Computed values

formula	space group	system	theory	density of states within about 0.4 eV of the Fermi level [states/eV per atom]
Hf₂S (dihafnium sulfide)	P6₃/mmc	-	LDA	0.480
Zr₆AuGa	Pm3̄	Zn_Ga, 1 in 4	PBEsol	0.912